First-principles data

Formula  Space group  System  Functional  Remark  Result
CrB-type VB (100) surface  -  7.5 Å film  PBEsol  -  surface energy 4.8 J/m²
A15 W  -  Ti at a substitutional site (14-fold site), 12.5% Ti  PBEsol  -  density of states within about 0.4 eV of the Fermi level 0.656 states/eV per atom
MnPdS2  R-3m  -  MACE-MPA-0 (machine-learned potential)  without LO-TO splitting  highest zone-center phonon frequency 388 cm⁻¹
orthorhombic Zr3SnN  Cmcm  -  PBEsol  -  density of states within about 0.2 eV of the Fermi level 0.455 states/eV per atom; shear modulus (Hill average) 69.68 GPa; Young's modulus (Hill average) 180.4 GPa; Poisson's ratio (Hill average) 0.295; longitudinal speed of sound in a polycrystal 5.634 km/s; transverse speed of sound in a polycrystal 3.040 km/s